First-principles data

Compound, Symmetry, Functional, Result
SrAg, Pnma, r2SCAN, mean Bader basin volume (Sr) 23.5 Å³; mean Bader basin volume (Ag) 39.6 Å³
Nb₄InC₂Sb, P6̄m2, r2SCAN, reflectance (450 nm) 52 %; reflectance (550 nm) 50 %; reflectance (633 nm) 53 %; reflectance (650 nm) 53 %
Ni₅SbP, P4/mmm, r2SCAN, interband ε2 (0.5 eV) 63; interband ε2 (0.75 eV) 32; interband ε2 (1 eV) 21; interband ε2 (1.25 eV) 24; interband ε2 (1.5 eV) 28; interband ε2 (2 eV) 15
Sr₃Zn₅, C2/m, r2SCAN, formation energy -0.14 eV/atom